DFT results

chalcopyrite silver thioaluminate by G0W0@r²SCAN (with r²SCAN's spin-orbit coupling added) → theoretical E_g,dir − E_g (G0W0+SOC) 0.00 eV
cubic aluminium antimonide by G0W0@r²SCAN (with r²SCAN's spin-orbit coupling added) → theoretical E_g,dir − E_g (G0W0+SOC) 0.53 eV
Zn3V2O8 (space group Cmce) by G0W0@r²SCAN (with r²SCAN's spin-orbit coupling added) → theoretical E_g,dir − E_g (G0W0+SOC) 0.07 eV
spinel zinc indate (space group Fd-3m, No. 227) by G0W0@r²SCAN (with r²SCAN's spin-orbit coupling added) → theoretical E_g,dir − E_g (G0W0+SOC) 0.04 eV
monoclinic Ba2CrO5 (space group C2/m, No. 12) by G0W0@r²SCAN (with r²SCAN's spin-orbit coupling added) → theoretical E_g,dir − E_g (G0W0+SOC) 0.01 eV
orthorhombic K2AuSb (space group Cmcm, No. 63) by G0W0@r²SCAN (with r²SCAN's spin-orbit coupling added) → theoretical E_g,dir − E_g (G0W0+SOC) 0.12 eV
orthorhombic Mg2InSbN4 (space group Pmn2_1, No. 31) by G0W0@r²SCAN (with r²SCAN's spin-orbit coupling added) → theoretical E_g,dir − E_g (G0W0+SOC) 0.00 eV
tetragonal Ag2MgGeS4 (space group I-4, No. 82) by G0W0@r²SCAN (with r²SCAN's spin-orbit coupling added) → theoretical E_g,dir − E_g (G0W0+SOC) 0.00 eV